First-principles data

When tetragonal Co<sub>8</sub>IrPt<sub>23</sub> [P4/mmm] is calculated with r2SCAN, the shear modulus is 96 GPa and the tensile modulus is 255 GPa.
We ran RPBE on the (130) face of orthorhombic CaSc<sub>4</sub>O<sub>6</sub> [Cmcm] and found that its ΔE<sub>ads</sub> of undissociated N<sub>2</sub> at the RPBE level is -0.83 eV.
When Co2Ni2Cu [I4/mmm] is calculated with r2SCAN, the shear modulus is 94 GPa and the tensile modulus is 244 GPa.
We ran SCAN on trigonal Cr<sub>3</sub>SnC<sub>6</sub>SbTe<sub>2</sub> [P3m1] and found that its magnetic moment is 0.00 μB/atom.
When monoclinic PbGaF<sub>7</sub> [P2<sub>1</sub>] is calculated with r2SCAN, the shear modulus is 45 GPa and the tensile modulus is 108 GPa.
When hexagonal Rb<sub>3</sub>GdSc<sub>2</sub>O<sub>6</sub> [P6<sub>3</sub>/mcm] is calculated with HSE06, the theoretical direct band gap is 4.96 eV and the theoretical fundamental gap including spin–orbit effects is 4.93 eV.
We ran r2SCAN on cubic RuCu [Fd-3m] and found that its V/N is 12.8 Å³/atom.
We ran LDA on trigonal Pt<sub>9</sub>Au<sub>5</sub>GeB<sub>2</sub> [P31m] and found that its theoretical energy band gap is 0.00 eV.
When hexagonal Ni<sub>2</sub>IrPt<sub>2</sub> [P6<sub>3</sub>/mmc] is calculated with r2SCAN (remark: the magnetic order is undecided), the largest atom-resolved magnetic moment is 0.93 μ_B, the μ<sub>0M</sub> is 0.00 T, the spin polarization ratio at the Fermi energy (absolute value) is 0.00 % and the FM stabilisation energy against the most favourable competing order is -19 meV per magnetic atom.
We ran HSEsol on LiNiSb [F-43m] and found that its E<sub>form</sub> is -0.38 eV per atom.
We ran r2SCAN on NiAl [Pnma] and found that its magnetic moment is 0.00 μB/atom.
When EuUS2 [P4/nmm] is calculated with r2SCAN, the V/N is 23.7 Å³/atom.
When LiMoPd3 [I4mm] is calculated with r2SCAN, the bulk modulus B<sub>0</sub> is 117 GPa.
We ran r2SCAN on MgCuGa2 [P4/mmm] and found that its V/N is 15.7 Å³/atom.
We ran r2SCAN on Mn3InC [Pm-3m] (remark: the magnetic order is undecided) and found that its magnetic moment is 0.00 μB/atom.
We ran r2SCAN on BeSc2Se4 [Fd-3m] and found that its bulk modulus B<sub>0</sub> is 72 GPa.